First-principles data

Calculations on a (010) slab of CsOsNO<sub>3</sub> in Pnma, #62 (3.6 Å thick film) with HSE06 hybrid DFT yield an average nearest-neighbour interatomic distance of 1.903 angstrom, a film thickness t from the outermost nuclear positions of 2.789 angstrom and a minimum nearest-neighbour distance of 1.668 angstrom.

Calculations on the (110) surface of FePt4 in I4/m (13.0 Å film) with r2SCAN meta-GGA yield an average nearest-neighbour interatomic distance of 2.655 angstrom, a film thickness t from the outermost nuclear positions of 11.76 angstrom and a minimum nearest-neighbour distance of 2.576 angstrom.

With r2SCAN meta-GGA, we obtain for a (100) slab of Pd<sub>7</sub>GaAs<sub>2</sub> in I4/mmm, #139 (5.9 Å thick film) an average nearest-neighbour interatomic distance of 2.502 angstrom, a film thickness t from the outermost nuclear positions of 4.197 angstrom and a minimum nearest-neighbour distance of 2.436 angstrom.

Calculations on a film with its surfaces parallel to the (101) planes of BaCaAsF (roughly 8 angstroms thick, using the ordered phase's crystallographic axes, outermost calcium atoms replaced by zinc) with DFT (PBEsol) yield an average nearest-neighbour interatomic distance of 2.596 angstrom, a vertical height h between the lowest and highest atoms of 7.369 angstrom and a substituent–host nearest-neighbor distance in the film of 2.534 angstrom.

With r2SCAN+D3(BJ), we obtain for a 2D form of OsOCl<sub>2</sub> in Immm, #71 (2 layers thick) an average nearest-neighbour interatomic distance of 2.117 angstrom, a vertical height h between the lowest and highest atoms of 8.780 angstrom and an average spacing between neighboring layers of 5.603 angstrom.

With r2SCAN meta-GGA, we obtain for a (001) slab of ScPd<sub>4</sub>Au<sub>5</sub> in P-1, #2 (6.1 Å thick film) an average nearest-neighbour interatomic distance of 2.714 angstrom, a film thickness t from the outermost nuclear positions of 4.820 angstrom and a minimum nearest-neighbour distance of 2.638 angstrom.

With r2SCAN meta-GGA, we obtain for a (010) slab of Mg<sub>2</sub>Ag<sub>3</sub>In in Cmmm, #65 (13.9 Å thick film) an average nearest-neighbour interatomic distance of 2.839 angstrom, a film thickness t from the outermost nuclear positions of 11.98 angstrom and a minimum nearest-neighbour distance of 2.788 angstrom.

With r2SCAN meta-GGA, we obtain for a (100) slab of Zr<sub>4</sub>NbN<sub>4</sub> in I4/m, #87 (3.5 Å thick film) an average nearest-neighbour interatomic distance of 2.118 angstrom, a film thickness t from the outermost nuclear positions of 2.921 angstrom and a minimum nearest-neighbour distance of 2.095 angstrom.

With r2SCAN meta-GGA, we obtain for a (010) slab of TaNbO<sub>5</sub> in P2<sub>1</sub>/m, #11 (5.7 Å thick film) an average nearest-neighbour interatomic distance of 1.869 angstrom, a film thickness t from the outermost nuclear positions of 5.149 angstrom and a minimum nearest-neighbour distance of 1.801 angstrom.

With r2SCAN meta-GGA, we obtain for a (110) slab of HfTi<sub>2</sub>V<sub>2</sub>N<sub>5</sub> in I4/mmm, #139 (8.5 Å thick film) an average nearest-neighbour interatomic distance of 2.030 angstrom, a film thickness t from the outermost nuclear positions of 6.613 angstrom and a minimum nearest-neighbour distance of 1.965 angstrom.

With r2SCAN meta-GGA, we obtain for the (100) surface of Nb5In2 in C2/m (14.9 Å film) an average nearest-neighbour interatomic distance of 2.823 angstrom, a film thickness t from the outermost nuclear positions of 13.61 angstrom and a minimum nearest-neighbour distance of 2.704 angstrom.

With r2SCAN+rVV10, we obtain for a 2D form of TaMo<sub>3</sub>Se<sub>8</sub> in Pm, #6 (2 layers thick) an average nearest-neighbour interatomic distance of 2.534 angstrom, a vertical height h between the lowest and highest atoms of 9.784 angstrom and an average spacing between neighboring layers of 6.422 angstrom.

With r2SCAN meta-GGA, we obtain for the (010) surface of monoclinic potassium gold chloride (KAuCl2) in C2/m (slab thickness = 14.8 Å) an average nearest-neighbour interatomic distance of 2.478 angstrom, a film thickness t from the outermost nuclear positions of 12.09 angstrom and a minimum nearest-neighbour distance of 2.272 angstrom.

With r2SCAN meta-GGA, we obtain for a (100) slab of Ni<sub>5</sub>Ga<sub>2</sub>Sb in I4/mmm, #139 (3.7 Å thick film) an average nearest-neighbour interatomic distance of 2.420 angstrom, a film thickness t from the outermost nuclear positions of 2.646 angstrom and a minimum nearest-neighbour distance of 2.410 angstrom.

With r2SCAN meta-GGA, we obtain for the (100) surface of CaRu2C2 in I4/mmm (5.7 Å film) an average nearest-neighbour interatomic distance of 2.113 angstrom, a film thickness t from the outermost nuclear positions of 4.285 angstrom and a minimum nearest-neighbour distance of 1.930 angstrom.

Calculations on a (100) slab of CaRhCoP<sub>2</sub> in I-4m2, #119 (7.8 Å thick film) with DFT (PBEsol) yield an average nearest-neighbour interatomic distance of 2.326 angstrom, a film thickness t from the outermost nuclear positions of 6.540 angstrom and a minimum nearest-neighbour distance of 2.133 angstrom.

With DFT (PBEsol), we obtain for a (110) slab of bcc elemental iron (9.9 Å thick film) an average nearest-neighbour interatomic distance of 2.406 angstrom, a film thickness t from the outermost nuclear positions of 7.859 angstrom and a minimum nearest-neighbour distance of 2.405 angstrom.

With r2SCAN meta-GGA, we obtain for a (110) slab of Pb<sub>3</sub>SnS<sub>2</sub>Se<sub>2</sub> in P4/mmm, #123 (11.9 Å thick film) an average nearest-neighbour interatomic distance of 2.729 angstrom, a film thickness t from the outermost nuclear positions of 9.186 angstrom and a minimum nearest-neighbour distance of 2.681 angstrom.

With r2SCAN meta-GGA, we obtain for a (010) slab of Ag<sub>2</sub>Te<sub>3</sub> in Immm, #71 (4.3 Å thick film) an average nearest-neighbour interatomic distance of 2.735 angstrom, a film thickness t from the outermost nuclear positions of 3.313 angstrom and a minimum nearest-neighbour distance of 2.694 angstrom.

With r2SCAN meta-GGA, we obtain for a (100) slab of HfZrTa<sub>2</sub>Si<sub>2</sub> in I4mm, #107 (7.6 Å thick film) an average nearest-neighbour interatomic distance of 2.708 angstrom, a film thickness t from the outermost nuclear positions of 6.050 angstrom and a minimum nearest-neighbour distance of 2.676 angstrom.

Calculations on a (110) slab of V<sub>2</sub>MoMn in F-43m, #216 (4.2 Å thick film) with r2SCAN meta-GGA yield an average nearest-neighbour interatomic distance of 2.351 angstrom, a film thickness t from the outermost nuclear positions of 2.170 angstrom and a minimum nearest-neighbour distance of 2.277 angstrom.

Calculations on a (001) slab of LiTiSi<sub>2</sub>O<sub>6</sub> in C2/c, #15 (9.9 Å thick film) with r2SCAN meta-GGA yield an average nearest-neighbour interatomic distance of 1.684 angstrom, a film thickness t from the outermost nuclear positions of 8.906 angstrom and a minimum nearest-neighbour distance of 1.552 angstrom.

With r2SCAN meta-GGA, we obtain for a (110) slab of HfRuSb in F-43m, #216 (17.7 Å thick film) an average nearest-neighbour interatomic distance of 2.651 angstrom, a film thickness t from the outermost nuclear positions of 15.64 angstrom and a minimum nearest-neighbour distance of 2.518 angstrom.

Calculations on a (11-20) slab of CrZrCN in R3m, #160 (6.3 Å thick film) with DFT (PBEsol) (remark: not the ground state) yield an average nearest-neighbour interatomic distance of 1.901 angstrom, a film thickness t from the outermost nuclear positions of 4.767 angstrom and a minimum nearest-neighbour distance of 1.748 angstrom.